DFT results

Formula	Symmetry	System	Theory	Remark	Result
amorphous In-Ga-Zn oxide (In:Ga:Zn = 3:1:2)	-	O atom (bonded to 2 In and 2 Zn; 2.37 Å from the defect) at interstitial H (charge -1; as H on metal; nearest metals In at 1.7 Å, Zn at 2.4 Å, Zn at 2.4 Å, Zn at 2.5 Å and In at 2.8 Å)	HSE06 on r²SCAN geometries	such values missed their lab check; a learned potential made the glass; usually not the lowest form at this charge; the sign means little, as η is near 1	quadrupole coupling C_Q of ¹⁷O 2.63 MHz
dissociation of adsorbed CH$_{3}$NCH$_{2}$ into adsorbed CH$_{3}$NCH and H on Mo(110)	-	-	RPBE//rev-vdW-DF2	-	activation barrier from the adsorbed reactant 0.38 eV; energy of the transition state relative to the gas-phase reactant -1.22 eV
free-standing (100) slab of tetragonal (P42/nmc) HfO$_{2}$ with 8 cation layers	-	indexed on a 3.6 × 3.6 × 5.2 Å cell, with 1 × (O replaced by NH) on each face per 37 Å² cell	PBEsol on r²SCAN+rVV10 geometries	not checked against measurements; the film left that phase as it relaxed, and what it became depends on the search	excess energy per surface area (mean of both faces, relative to the crystal and free NH3 and H2O at 0 K) 1.710 J/m²; energy relative to the bulk monoclinic (P21/c) phase and free NH3 and H2O at 0 K 625.5 meV per cation
single gas-phase pair of neutral Ca and Hf atoms	-	lowest electronic state found, the interaction energy over the bare nuclei's repulsion	scalar-relativistic r²SCAN	not checked against measurements; lacks spin-orbit coupling, which matters here	screening function (1.6 Å apart) 0.000904; screening function (1.8 Å apart) 0.000445; screening function (2 Å apart) 0.000202; screening function (2.2 Å apart) 7.77e-05; screening function (2.4 Å apart) 5e-06; screening function (2.6 Å apart) -5e-05
N on O's site in amorphous Ga2O3	-	at an O site originally bonded to Ga at 1.83 Å, Ga at 1.90 Å, Ga at 1.93 Å	HSE06 (relaxed in HSE06)	a learned potential made the glass; not checked against measurements, and a related check on crystals missed; one site in one model	reaction energy of filling the O vacancy (negative if favourable) (from ½N2, charge 0 when empty and -1 when filled, Fermi level at the conduction band minimum) -1.03 eV; reaction energy of filling the O vacancy (negative if favourable) (from ½N2, charge +2 when empty and -1 when filled, Fermi level at the conduction band minimum) -3.18 eV
electron-impact cracking of ScHCl$_{2}$ gas to ScCl$_{2}$⁺ + H + 2e⁻	-	-	B2GP-PLYP-D3(BJ)//ωB97X-D3(BJ)	not checked against measurements	thermochemical threshold energy at 0 K 10.06 eV
Gd-substituted polar orthorhombic Hf$_{0.5}$Zr$_{0.5}$O$_{2}$ with Gd on 6.25% of cation sites and 1.56% of the O sites vacant to compensate it	-	clamped to the polar phase's (111) plane at -3% biaxial strain, in its own lowest orientation, one quasi-random Hf15Zr15Gd2O63 cell	DFT-LDA	not checked against measurements	energy relative to the polar Pca21 film -1.0 meV per formula unit
AlAs	No. 216	coherent (111) twin boundary, a rotation twin, with 10×10²⁰ free holes per cm³	r²SCAN	not checked against measurements	fault energy 10.7 mJ/m²
amorphous SiO$_{2}$ film surface with an areal OH density of 4.1/nm²	-	bis(ethylcyclopentadienyl)ruthenium adsorbed on a full inhibitor layer of 1,2,4-triazole (bound by triazole + OH* → C2H2N3* + H2O; 3.4 per nm²), less one molecule per cell,, 1.45 nm² cell	r²SCAN+rVV10	not checked against measurements; one patch of a glass that a learned potential made; the slab has a lower form	molecular adsorption energy (negative if bound) -0.90 eV
wurtzite-type AlN with lanthanum substituted on 16.7% of the cation sites	-	(0001) film at 0% biaxial strain, one quasi-random Al40La8N48 cell, lowest unconstrained path found for polarization reversal in 48 formula units	HSE06 on r²SCAN+rVV10 geometries	-	calculated band gap (at the transition state) 3.40 eV
SiO2 on relaxed Si0.25Ge0.75(001)	-	Si atom (bonded to 4 O at 1.60 to 1.62 Å; 6.0 Å into the amorphous SiO2 from the interface) in a stack	PBEsol ΔSCF on HSE06 geometries	atoms' shifts narrowly missed their lab check; one small model of the interface; the alloy is an ordered stand-in; the frozen core made Si's shifts 12% too large in test molecules; includes this model's interface dipole	core-level Si 2p binding-energy shift (relative to the mean line inside the Si0.25Ge0.75) 3.81 eV; initial-state part of the Si 2p shift (relative to the mean line inside the Si0.25Ge0.75) 1.29 eV; final-state (screening) part of the Si 2p shift (relative to the mean line inside the Si0.25Ge0.75) 2.52 eV
(0001)-oriented wurtzite AlN between shorted (110)-oriented aluminum electrodes	-	8 cation planes thick, fcc Al strained to fit the film, abrupt single-domain model	PBEsol with a finer k-mesh on r²SCAN+rVV10 geometries	the same calculation in HSE06 missed its lab check	electron barrier (interface that the polarization points away from) 1.90 eV; electron barrier (interface that the polarization points toward) 1.94 eV; hole barrier (interface that the polarization points away from) 2.32 eV; hole barrier (interface that the polarization points toward) 2.28 eV
4H-SiC(000$\bar{1}$) with all other surface sites terminated by H	-	reaction SiH2Cl* + H* → SiH2* + HCl(g) (elimination from an adsorbed fragment; the group's Cl leaves with the other site's H, and its Si atom bonds to that site) at two neighbouring top atoms (C-SiH2Cl and C-H), 0.98 nm² cell	r²SCAN+rVV10	so low a frequency is only rough	lower bound on the transition state's imaginary frequency 132 cm-1
clean Ru(0001)	-	ordered monolayer of the thiol C12H10S (R-SH → RS* + ½ H2, R = biphenyl-4-yl), 4.54 molecules per nm², 2 per cell	r²SCAN+rVV10 on rev-vdW-DF2 geometries	not checked against measurements	reaction energy per molecule (from the uncoated surface and the gas, negative if favourable) -2.95 eV; work function of the uncoated surface 5.16 eV
Si(100)-(2×1):H with one H bonded to each Si of every dimer	-	band of the Si-C stretch of CH2 bonded to C and Si (mixed with the skeletal bend at Si bonded to C, two Cl and Si; one mode per cell) at the reacting site after the step Si-H* + Si(nPr)Cl3 → Si-Si(nPr)Cl2* + HCl, 1.2 nm² cell	r²SCAN+rVV10	the product may have lower forms	mean length of the stretching bonds 1.861 Å; Cartesian force constant between the bond's two atoms (along the bond) 14.1 eV/Å²; share of the named motion in the band 52 %
the gas-phase dissociative ionization e⁻ + IrI3 → IrI2 + I⁺ + 2 e⁻	-	-	ωB97M-V//ωB97X-D3(BJ)	not checked against measurements; includes a large, rough spin-orbit shift; a ground state's spin is unsure	thermochemical threshold energy at 0 K 11.52 eV
gas-phase AlH(CH$_{3}$)$_{2}$···Al(C$_{2}$H$_{5}$)$_{3}$ adduct formed prior to ligand exchange to AlH(C$_{2}$H$_{5}$)(CH$_{3}$) and Al(C$_{2}$H$_{5}$)$_{2}$(CH$_{3}$)	-	singlet	ωB97M-V//ωB97X-D3(BJ)	not checked against measurements	enthalpy at 298 K relative to the separated reactants -115.8 kJ/mol
bare tetragonal W2N(001), of the β-Mo2N type	-	surface W atom (bonded to 3 N; 0.3 Å below the surface's top heavy atom; one of 8 alike)	RPBE ΔSCF on r²SCAN+rVV10 geometries	its lab check passed, but had no case like this; the surface is metastable, as it has a lower form	core-level W 4f7/2 binding-energy shift (relative to the substrate's own line) -0.05 eV
gas-phase reaction Ca(mmp)2 → Ca(mmp) + mmp	-	mmp: 1-methoxy-2-methyl-2-propoxo	ωB97M-V//PBE0-D3(BJ)	not checked against measurements	bond dissociation enthalpy at 298 K 467.7 kJ/mol; Gibbs energy of reaction at 298 K and 1 bar 409 kJ/mol; Gibbs energy of reaction at 500 K and 1 bar 365 kJ/mol; Gibbs energy of reaction at 700 K and 1 bar 321 kJ/mol
amorphous TiO2 with 4.1 OH per nm²	-	reaction O-[C3H9Si]* + Hf(NMe2)4 → O-Hf(NMe2)3* + [C3H9Si]NMe2 (Hf(NMe2)4 = tetrakis(dimethylamido)hafnium) at a full inhibitor layer of (dimethylamino)trimethylsilane (bound by SiMe3(NMe2) + H* → SiC3H9* + C2H7N; 3.4 per nm²), 1.46 nm² cell, gas at 10 Pa	transition-state theory on r²SCAN+rVV10	not checked against measurements; from a constrained structure, not a true saddle; one patch of a glass that a learned potential made; with estimated vibrations	Arrhenius activation energy of the reaction from the adsorbed state (250 °C) 1.31 eV; log10 of the prefactor of the reaction from the adsorbed state in s⁻¹ (250 °C) 9.2; log10 of the rate constant of the reaction from the adsorbed state in s⁻¹ (250 °C) -3.4; log10 of the reverse rate constant in s⁻¹ (250 °C) 2.7; log10 of the reaction probability per collision (250 °C) -17.4
SbF$_{3}$ + O⁻ channel of DEA to gaseous SbOF$_{3}$	-	-	r²SCAN-D4//ωB97X-D3(BJ)	not checked against measurements	thermochemical threshold energy at 0 K 0.52 eV
first intermediate in the aqueous cleavage of the Si-N bond of Si(NH2)2F-NHSiH3 (a cluster model of silicon nitride) by water	-	1 further explicit water, in pure water, associative path; at this point: adduct	ωB97M-V/SMD//B3LYP-D4	-	Si-N Wiberg bond order (bond to the leaving group) 0.75; intrinsic atomic orbital charge on the central Si 1.82 e; intrinsic atomic orbital charge on the leaving N -1.19 e; Si-O Wiberg bond order (new bond) 0.70
H loss from cyclo[C(CCH$_{3}$)CCHCHCH]* to the surface, giving cyclo[C(CCH$_{2}$)CCHCHCH]* + H*, on Ni/Si-terminated NiSi(111)	-	-	rev-vdW-DF2	this method missed its lab check	activation barrier from the adsorbed reactant 0.94 eV
Ta	Im-3m	F trapped at a vacancy, vacancies in equilibrium, under 1 bar each of HF and H2, if no compound forms	r²SCAN	not checked against measurements	log10 of the solubility in F atoms per host atom (100 °C) -31.9; log10 of the solubility in F atoms per host atom (400 °C) -19.2; log10 of the solubility in F atoms per host atom (800 °C) -13.3